We ran WC on the Pt-Al compound Pt₃Al [Pm-3m, cubic] and found that its DOS within ~0.2 eV of EF is 0.669 states/eV per atom and its mean Fermi speed is 3.835 10⁵ m/s.

We ran PET-OMat-S (machine-learned potential) on K2NaLiTeSe [I212121] and found that its Hill-averaged shear modulus GH is 10.36 GPa, its Hill-averaged Young's modulus is 26.29 GPa, its max. Γ phonon freq. (computed cell) is 274.7 1/cm, its alloy formation enthalpy from the P-4m2 parent compounds K₂NaLiTe₂ and K₂NaLiSe₂ is 9.899 meV/atom, its Voigt-Reuss-Hill Poisson ratio ν_VRH is 0.269 and its polycrystalline P-wave velocity is 3.393 km s⁻¹.

When BaSiSe3 [C2/m] is calculated with r2SCAN+D4, the conduction-band effective mass is 0.72 m_e.

When CdI2-type HfS₂ is calculated with rev-vdW-DF2, the theoretical VBM–CBM gap is 0.91 eV. As measured, it has a band gap of 1.96 eV.

We ran DFT (r2SCAN) on ordered AgInSe₁.₅S₀.₅ [C2, monoclinic] and found that its ΔHf is -0.55 eV/atom.

We ran DFT (r2SCAN) on ZnTlAlSe₃Te [P1, triclinic] (-1% biaxial strain in the (001) plane) and found that its strain energy is 1.088 meV/atom and its mean in-plane stress σ∥ (positive = tensile) is -0.633 GPa.

We ran DFT (PBEsol) on ordered Sn₀.₄Si₀.₂Ge₀.₄ [R3m, rhombohedral] and found that its DOS within ~0.4 eV of EF is 0.084 states/eV per atom, its max. Γ phonon freq. (computed cell) is 369.4 1/cm and its alloy formation enthalpy from the R3m parent compounds Sn₂Si₃ and Sn₂Ge₃ is 2.361 meV/atom.

When the indium aluminum nitride InAl₂N₃ [P-3m1, trigonal] (+1.6% uniaxial strain along [11-20]) is calculated with PET-OMat-S (machine-learned potential), the strain energy is 2.680 meV/atom and the uniaxial stress (tension positive) is 5.399 GPa.

We ran hybrid DFT (HSE06) on Mg₃S₂Se [Cc, monoclinic] and found that its avg. distance from S to its 4 NNs is 2.459 Å.

When Ga₆N₂P₂BiSb [P1, triclinic] is calculated with SG4, the ΔHf is -0.07 eV/atom.

We ran DFT (r2SCAN) on CdHg₅Se₂Te₄ [C2, monoclinic] and found that its avg. distance from Hg to its 4 NNs is 2.796 Å and its avg. distance from Cd to its 4 NNs is 2.757 Å.

When vacancy-ordered double perovskite Cs₂PbCl₆ [Fm-3m, cubic] is calculated with DFT (r2SCAN) (remark: without LO-TO splitting), the highest Γ-point phonon frequency is 268 1/cm.

When MgGaAlSeSTe₂ [P1, triclinic] is calculated with DFT (r2SCAN), the lattice parameter a is 5.922 Å, the cell parameter along the b axis is 5.996 Å, the lattice parameter c is 6.849 Å, the density is 4.086 g/cm³, the mean NN distance is 2.426 Å and the longest Ga bond length in the first coordination shell is 2.620 Å.

When In3Ga2B2As7 [R3m] is calculated with PET-OMAD-S (machine-learned potential) (remark: without LO-TO splitting), the highest Γ-point phonon frequency is 603 1/cm.

We ran DFT (r2SCAN) on GaAl₂BP₄ [R3m, rhombohedral] and found that its cell volume per atom is 18.3 A^3/atom.

We ran DFT (PBEsol) on NaTe [P-1] and found that its softest optical mode frequency at q = 0 (negative if unstable) is 61.88 1/cm.